First-principles data

r2SCAN+rVV10 predicts that a free-standing (101) film of 5 cation layers cut from tetragonal (P42/nmc) ZrO2 (indexed on a 3.6 × 3.6 × 5.2 Å cell, with 3 H2O taken up on each face per 45 Å² cell) (remark: not checked against measurements; sensitive to the arrangement of H; the k-mesh can miss a band edge) has an energy from the valence band maximum to the vacuum level (average of both surfaces) of 6.51 eV, an electron affinity averaged over both surfaces of 1.76 eV and a calculated VBM–CBM gap (counting any surface states) of 4.75 eV. harmonic transition-state theory on r2SCAN+rVV10//rev-vdW-DF2 gives the reaction CNH* → NH* + C* on Cu(111) (remark: the same calculation in rev-vdW-DF2 missed its lab check on barriers) a log10 of the rate constant of the forward reaction in s⁻¹ at 200 °C of -15.1, a log10 of the rate constant of the forward reaction in s⁻¹ at 300 °C of -10.5, a log10 of the rate constant of the forward reaction in s⁻¹ at 400 °C of -7.3 and a base-10 logarithm of the per-site reverse rate constant in s⁻¹ at 300 °C and unit coverages of 5.8. r²SCAN predicts that the Vac_O–Vac_Hf complex in m-HfO₂ (lowest-energy configuration for each charge state) (remark: its two charges lie on unlike sites or axes; not checked against measurements) has a transition level ε(−2/−3) measured from the VBM of 4.30 eV, a pressure coefficient of ε(-2/-3) − EV of 21 meV/GPa and a pressure coefficient of the energy separation from the (-2/-3) level up to the CBM of -16 meV/GPa. PBEsol on r2SCAN+rVV10 geometries predicts that SrHfO₃ perovskite ((111) epilayer with -2% biaxial strain, sp. gr. P21/c, pseudocubic a ≤ b ≤ c) (remark: this method missed its lab check) has an a-axis high-frequency permittivity ε∞ of 4.43, a b-axis optical permittivity of 4.45 and an ε∞ (E ∥ c) of 4.45. LAK on r2SCAN geometries gives an O atom (bonded to 1 In, 1 Ga and 1 Zn; to 2 In and 1 Ga without the defect; 2.49 Å from the defect) at interstitial H (charge -1; as H on metal; nearest metals In at 1.8 Å, In at 1.8 Å, Ga at 2.7 Å, Ga at 3.1 Å and In at 3.2 Å) in am-InGaZnO₄ (remark: such values missed their lab check; a learned potential made the glass; usually not the lowest form at this charge) a C_Q(¹⁷O) of 4.30 MHz. r²SCAN gives nitrogen substituting for oxygen near the interface of amorphous Al₂O₃ on amorphous InGaZnO₄ (in the amorphous InGaZnO₄, 6.5 Å away from interface 1) (remark: one site in one model; the glass itself may hold the carrier; includes a wider rearrangement of the stack; the same calculation in HSE06 missed its lab check) an ε(+3/+2) − E_VBM, a-InGaZnO₄ of 1.23 eV and an ε(+2/-1) − E_VBM, a-InGaZnO₄ of 1.39 eV. ωB97M-V/SMD//B3LYP-D4 gives the GeH₂(SiH₃)-SiH₃ + OH⁻ + N(CH₃)₄⁺ reaction (aqueous, Ge-Si cleavage, SiGe cluster model) (direct reaction with 1 M pre-associated etchant without forming an adduct, 3 extra explicit solvent waters) (remark: this method missed its lab check) an electronic energy of the pre-reaction complex with respect to the separated reactants of -28.6 kJ mol⁻¹, a ΔEel(INT, bond cleaved, new group on the central atom) vs. separated reactants of 43.7 kJ mol⁻¹, an Eel(TS2, H transfer) − Eel(separated reactants) of 68.6 kJ mol⁻¹ and an E_elec(PC) rel. to isolated reactants of -23.5 kJ mol⁻¹. CCSD(T)//PBE0-D3(BJ) predicts that the gas-phase reaction MoOBr4 → MoBr4 + O (remark: not checked against measurements) has a bond strength as the dissociation enthalpy at T = 298 K of 449.2 kJ mol⁻¹. r2SCAN + SOC + Boltzmann transport with a constant relaxation time predicts that InPd₂Y₂ in P4/mbm (r2SCAN-relaxed structure) (remark: the same calculation in r2SCAN missed its lab check on Hall coefficients for a constant mean free path; a component's sign depends on the scattering that is assumed) has a normal Hall coefficient at 295 K (low field along a, negative for n-type conduction) of -0.266 ×10⁻¹⁰ m³/C, a low-field ordinary Hall coeff. (295 K, B ∥ c, n-type negative) of -5.31 ×10⁻¹⁰ m³/C and an ordinary RH at 295 K (low-field limit, directional average, negative if electron-like) of -1.95 ×10⁻¹⁰ m³/C. ωB97M-V//r2SCAN+rVV10 gives the reaction aniline → NHPh* + H* (by N-H scission, opening one of the surface's Si-O bonds) on dried a-SiO₂ with strained, exposed Si sites and 1.4 free OH/nm² (slab cell with a surface area of 1.45 nm²) (remark: r2SCAN+rVV10 missed its lab check on barriers; one patch of a glass that a learned potential made; the slab has a lower form) an activation barrier relative to the adsorbed state of 0.75 eV and a transition-state energy referenced to the reactants at infinite separation of -1.11 eV. RPBE//rev-vdW-DF2 predicts that the elementary step CHCHCHC* + O* → CCHCHC* + OH* on Ir(111) has an energy barrier measured from the isolated adsorbed reactants of 1.48 eV. HSE gives Bᵢ in monoclinic As₂Te₃ (remark: this charge state isn't settled) a nearest-neighbor B-As distance (charge state +3) of 2.04 Å, a nearest-neighbor B-As distance (charge state +1) of 2.04 Å and a nearest-neighbor B-As distance (charge state -2) of 2.09 Å. r²SCAN gives H interstitial in amorphous In-Ga-Zn-O (In:Ga:Zn = 2:1:3) (structure 4, 162 atoms per cell, EF = EC, μ = ½E(H₂)) (remark: a learned potential made the glass; not checked against measurements; the trap may ionise in a larger cell) a minimum E_form over sites (q = -1, hydroxyl next to 2 trapped electrons) of 0.34 eV. r2SCAN with semicore states predicts that an O atom (bonded to 2 Ga and 2 Zn at 1.87 to 2.47 Å) in Ga-Zn-O in the amorphous phase (Ga:Zn at. ratio 5:1) (pristine structure from quench run 1) (remark: such values missed their lab check; a learned potential made the glass) has a C_Q(¹⁷O) of -4.62 MHz. r2SCAN-D4//ωB97X-D3(BJ) predicts that the gas-phase ion-pair dissociation e⁻ + COBr₂ → CBr₂⁺ + O⁻ + e⁻ (remark: not checked against measurements) has a 0 K thermochemical limit for the reaction of 14.48 eV. r2SCAN on r2SCAN+rVV10 geometries gives Hf in place of Al at the 180° domain wall on (10-10) in wurtzite AlN (the zigzag inversion boundary IDB*, charge +1, one defect per 93 Å² of wall, wall moving held flat) (remark: not checked against measurements; uncorrected for its images' field, which can attract the wall) an Eb (wall step through the defect, easier direction) of 2.849 eV, a barrier to the wall stepping through the defect in the less favorable direction of 2.888 eV, an overall barrier to wall passage through the defect, lower-barrier direction of 3.178 eV and an overall activation energy for the domain wall to cross the defect, harder direction of 3.191 eV.